[r2SCAN meta-GGA] cubic MgScIrRh (F-43m): B0 = 155 GPa
[r²SCAN+rVV10] monoclinic PbBr3 (C2/m), +2.25% shear strain between [100] and [010]: lowest optical phonon frequency at Γ (imaginary shown as negative) = 27.59 cm^-1
[PET-MAD-S 1.6 (machine-learned potential)] YTeF (P-6m2): lattice thermal conductivity at room temperature, averaged over x, y and z = 4.805 W/mK, lattice thermal conductivity perpendicular to the c axis at room temperature = 4.221 W/mK, c-axis lattice thermal conductivity at room temperature = 5.974 W/mK, Tr(κL)/3 at room temperature with zero isotopic mass variance = 4.902 W/mK
[DFT-LDA] monoclinic InGa2S2Se (Cm) (remark: doubtful: it includes the strain energy of another functional's geometry): ΔHf = -0.6 eV/atom
[DFT (PBEsol)] tetragonal TaPd (P4/nmm): mean density of states in a window of roughly ±0.2 eV centred on EF = 0.547 states/eV per atom, average Fermi velocity = 4.504 10⁵ m/s
[r2SCAN meta-GGA] ferroelectric lithium tantalate, -0.8% biaxial strain in the (10-10) plane: E(ε) − E(0) = 1.307 meV atom⁻¹, average in-plane stress (tensile positive) = -2.513 GPa
[r²SCAN0] Cs3RbSe2 (P-4m2): calculated energy band gap = 3.4 eV
[r2SCAN meta-GGA] orthorhombic Ir2AgZn3 (Cmmm): atomic volume = 14 Å^3/atom
[r2SCAN meta-GGA] monoclinic ordered CsNa1.5Li0.5As0.5P0.5 (Pm): effective mass of electrons = 0.18 mₑ
[r2SCAN meta-GGA] rhombohedral TiVC (R-3m): ρ0λ along c = 25.11 10⁻¹⁶ Ω m²
[DFT (PBEsol)] trigonal AlB5N6 (P3m1), at 10 GPa (remark: without LO-TO splitting): maximum zone-center phonon frequency (no LO-TO splitting) = 1277 cm^-1
[PBEsol+DMFT] monoclinic dinickel boride (C2/m): calculated energy band gap = 0.0 eV [experimental value: Ni2B (I4/mcm): band gap 0 eV (metallic, no gap)]